Task: estimate the HSE06 result for germanium substituting for aluminum complexed with titanium substituting for aluminum in wurtzite AlN (in its lowest form at each charge) (remark: the pair may not be bound; not checked against measurements).
Answer: V_rel (q = +2, E_F = VBM) 3.8 Å3, defect relaxation volume in charge state +2 at E_F = E_CBM 17.8 Å3, strain derivative of the defect formation energy, dE_f/dε, for biaxial tension in the (001) plane, q = +2, E_F at the VBM 99 meV/%, minimum ∂E_form/∂ε over orientations, uniaxial tension along [100] with lateral relaxation, charge state +2, Fermi level at E_v 29 meV/% and max ∂E_form/∂ε for [100] uniaxial stress, tension positive, maximum taken over orientations, charge state q = +2, ε_F = VBM 40 meV/%

Q: What does HSE06 give for interstitial Ta in monoclinic HfO2 (P21/c) (in its lowest form at each charge) (remark: not checked against measurements)?
A: The V_rel (q = -1, E_F = VBM) is 14.1 Å3, the defect relaxation volume in charge state -1 at E_F = E_CBM is 14.0 Å3, the strain derivative of the defect formation energy, dE_f/dε, for biaxial tension in the (001) plane, q = -1, E_F at the VBM is -326 meV/% and the strain derivative of the defect formation energy under uniaxial tension along [100], charge state -1, Fermi level at the VBM is -180 meV/%.

Q: What does HSE06 give for sulfur substituting for silicon complexed with a missing silicon atom in 4H-SiC (in the lowest form on its migration path) (remark: a rival form or path lies close; not checked against measurements)?
A: The V_rel (q = +1, E_F = VBM) is -9.4 Å3 and the defect relaxation volume in charge state +1 at E_F = E_CBM is -9.0 Å3.

Task: estimate the HSE06 result for carbon substituting for silicon complexed with tin substituting for silicon in α-quartz SiO2 (in its lowest form at each charge) (remark: not checked against measurements).
Answer: V_rel (q = +1, E_F = VBM) -2.5 Å3 and defect relaxation volume in charge state +1 at E_F = E_CBM 14.3 Å3

Q: What does DD-r²SCAN give for In on Si's site next to interstitial Ni in diamond cubic Si (Fd-3m) (in its lowest form at each charge)?
A: The V_rel (q = +1, E_F = VBM) is 17.0 Å3, the defect relaxation volume in charge state +1 at E_F = E_CBM is 14.3 Å3, the lowest (most negative or least positive) strain derivative of the formation energy among defect orientations, (001) biaxial tension, charge state +1, Fermi level at the valence band maximum is -175 meV/%, the biaxial strain coefficient of the defect formation energy ((001) plane, tensile positive), highest value over all orientations, charge state +1, Fermi energy at the valence-band edge is -49 meV/%, the minimum ∂E_form/∂ε over orientations, uniaxial tension along [110] with lateral relaxation, charge state +1, Fermi level at E_v is -111 meV/% and the max ∂E_form/∂ε for [110] uniaxial stress, tension positive, maximum taken over orientations, charge state q = +1, ε_F = VBM is 65 meV/%.

Q: What does DD-r²SCAN give for zinc substituting for aluminum complexed with zirconium substituting for aluminum in alpha-Al2O3 (R-3c, no. 167) (in its lowest form at each charge) (remark: not checked against measurements)?
A: The relaxation volume in charge state 0 is 15.8 Å3, the slope of the defect formation energy versus biaxial strain in the (001) plane (tensile positive) for charge state 0 is -490 meV/% and the strain coefficient of the formation energy for uniaxial stress along [100], tension positive, charge state q = 0 is -173 meV/%.

Q: What does HSE06 give for aluminum substituting for magnesium complexed with lithium substituting for magnesium in cubic MgO (Fm-3m, no. 225) (in its lowest form at each charge) (remark: not checked against measurements)?
A: The V_rel (q = +1, E_F = VBM) is -3.5 Å3 and the defect relaxation volume in charge state +1 at E_F = E_CBM is 6.8 Å3.

Q: What does DD-r²SCAN give for Fe on Ga's site next to Sn on Ga's site in wurtzite GaN (P63mc) (in its lowest form at each charge) (remark: not checked against measurements)?
A: The V_rel (q = +1, E_F = VBM) is 7.8 Å3, the defect relaxation volume in charge state +1 at E_F = E_CBM is 13.8 Å3, the strain derivative of the defect formation energy, dE_f/dε, for biaxial tension in the (001) plane, q = +1, E_F at the VBM is -193 meV/%, the minimum ∂E_form/∂ε over orientations, uniaxial tension along [100] with lateral relaxation, charge state +1, Fermi level at E_v is -65 meV/% and the max ∂E_form/∂ε for [100] uniaxial stress, tension positive, maximum taken over orientations, charge state q = +1, ε_F = VBM is -64 meV/%.

Q: What does DD-r²SCAN give for a substitutional oxygen dopant complexed with a substitutional sulfur dopant in diamond (C) (in its lowest form at each charge)?
A: The V_rel (q = +1, E_F = VBM) is 11.4 Å3, the defect relaxation volume in charge state +1 at E_F = E_CBM is 12.3 Å3, the lowest (most negative or least positive) strain derivative of the formation energy among defect orientations, (001) biaxial tension, charge state +1, Fermi level at the valence band maximum is -699 meV/%, the biaxial strain coefficient of the defect formation energy ((001) plane, tensile positive), highest value over all orientations, charge state +1, Fermi energy at the valence-band edge is -399 meV/%, the minimum ∂E_form/∂ε over orientations, uniaxial tension along [110] with lateral relaxation, charge state +1, Fermi level at E_v is -374 meV/% and the max ∂E_form/∂ε for [110] uniaxial stress, tension positive, maximum taken over orientations, charge state q = +1, ε_F = VBM is -125 meV/%.

Q: What does r2SCAN give for strontium substituting for hafnium complexed with a missing oxygen atom in ordered Hf0.5Zr0.5O2 (Pc, no. 7) (an ordered alloy, in its lowest form at each charge) (remark: not checked against measurements)?
A: The V_rel (q = -1, E_F = VBM) is 9.9 Å3 and the defect relaxation volume in charge state -1 at E_F = E_CBM is 7.8 Å3.

Task: estimate the r2SCAN result for niobium substituting for zinc in wurtzite ZnO (in its lowest form at each charge) (remark: not checked against measurements).
Answer: V_rel (q = +3, E_F = VBM) 19.7 Å3, defect relaxation volume in charge state +3 at E_F = E_CBM 24.6 Å3, strain derivative of the defect formation energy, dE_f/dε, for biaxial tension in the (001) plane, q = +3, E_F at the VBM -273 meV/% and strain derivative of the defect formation energy under uniaxial tension along [100], charge state +3, Fermi level at the VBM -72 meV/%

Q: What does PBEsol give for the hafnium interstitial in rutile SnO2 (in the lowest form on its migration path) (remark: not checked against measurements)?
A: The V_rel (q = +4, E_F = VBM) is 16.5 Å3 and the defect relaxation volume in charge state +4 at E_F = E_CBM is 50.9 Å3.

Q: What does HSE06 give for Li on Be's site next to interstitial H in wurtzite BeO (P63mc) (in its lowest form at each charge) (remark: the pair may not be bound; not checked against measurements)?
A: The V_rel (q = -2, E_F = VBM) is 12.7 Å3, the defect relaxation volume in charge state -2 at E_F = E_CBM is -3.3 Å3, the strain derivative of the defect formation energy, dE_f/dε, for biaxial tension in the (001) plane, q = -2, E_F at the VBM is -406 meV/%, the minimum ∂E_form/∂ε over orientations, uniaxial tension along [100] with lateral relaxation, charge state -2, Fermi level at E_v is -159 meV/% and the max ∂E_form/∂ε for [100] uniaxial stress, tension positive, maximum taken over orientations, charge state q = -2, ε_F = VBM is -149 meV/%.

Q: What does r2SCAN give for technetium substituting for gallium in zinc-blende GaAs (in its lowest form at each charge)?
A: The relaxation volume in charge state 0 is -1.6 Å3, the slope of the defect formation energy versus biaxial strain in the (001) plane (tensile positive) for charge state 0 is 8 meV/% and the strain coefficient of the formation energy for uniaxial stress along [110], tension positive, charge state q = 0 is 4 meV/%.